Simulation summary

Pb6 S2 Se3 Te1 [P-1], point defect V_Se⁰ (site 2 of 2), 36-atom host supercell; r2SCAN; calculated largest eigenvalue gap in the neighborhood of the Fermi level: 0.523 eV; calculated E_LUMO − E_HOMO: 0.523 eV
C54 TiSi2 [Fddd]; GAM; mean density of states in a window of roughly ±0.4 eV centred on EF: 0.336 states/eV per atom
MnFeGe [P-62m], neutral Mn vacancy, 27-atom cell, from the pure elements; HSE06 (remark: doubtful: it includes the strain energy of another functional's geometry); defect formation enthalpy ΔHf: 0.4 eV
Ag1 Au1 Cu3 In4 Pd3 [P3m1]; SevenNet-0 (machine-learned potential); V/N: 17 Å³ per atom
Pt1 Ti2 [I4/mmm]; OFR2; mean density of states in a window of roughly ±0.2 eV centred on EF: 0.571 states/eV per atom; average Fermi velocity: 4.933 10⁵ m/s
I6 Mn1 Rb2 [Fm-3m], point defect V_I⁰, pure-element reservoirs, 36-atom supercell; LDA (remark: doubtful: it includes the strain energy of another functional's geometry); defect formation enthalpy ΔHf: 1.1 eV
As2 In1 K2 Na1 [C2/c], point defect Ge_As, substituted fraction x = 1/8; HSE06; cell length a: 9.633 Å; unit-cell parameter b: 15.44 Å; lattice parameter c: 6.796 Å; ⟨d⟩ from the doped site to its 4 NNs: 2.906 Å; per-atom volume change ΔV/V0: 0.903 %
In2 S3 Sb2 Te3 [R3m], point defect P_S (site 3 of 3), substituted fraction x = 1/12; r2SCAN+D3(BJ); calculated largest eigenvalue gap in the neighborhood of the Fermi level: 0.433 eV; calculated E_LUMO − E_HOMO: 0.000 eV
Ir3 Mg1 Y3 Zn2 [Amm2], (010) face, 18.3-Å-thick slab; HSE06 (remark: doubtful: it includes the strain energy of another functional's geometry); surface energy: 1.4 J/m²
Mg2 S4 Se1 Zn3 [I-4m2], (100) face, 7.8-Å-thick slab; PBEsol+D3(BJ) (remark: doubtful: it includes the strain energy of another functional's geometry); surface energy: 0.8 J/m²
Al2 Co1 Ru1 [Pmm2], point defect V_Al⁰ (next to 6 Al, 2 Co and 6 Ru), pure-element reservoirs, 24-atom supercell; LDA (remark: doubtful: it includes the strain energy of another functional's geometry); defect formation enthalpy ΔHf: 4.6 eV
Cs3 H5 Pd1 [P4/mbm], point defect V_Pd⁰, 36-atom host supercell; HSE06; calculated largest eigenvalue gap in the neighborhood of the Fermi level: 2.554 eV; calculated E_LUMO − E_HOMO: 0.175 eV; net spin magnetization integrated over the cell: 0.001 μ_B; largest single-site spin moment (m_max): 0.000 μ_B
H1 I1 O1 Pb1 [Pnma], (010) face, 6.3-Å-thick slab; HSE06; surface energy: 0.2 J/m²
Ge2 Mg1 Pd1 Sr1 [I-4m2], (100) face, 4.3-Å-thick slab; r2SCAN; surface energy: 0.9 J/m²
BaInTeO6 [P312]; PBEsol; bulk elastic modulus: 78 GPa
Ge1 La4 P1 Te2 [P2/m], point defect V_La⁰ (next to 1 Ge, 2 P and 3 Te), 32-atom host supercell; r2SCAN+SOC; mean density of states in a window of roughly ±0.4 eV centred on EF: 0.208 states/eV per atom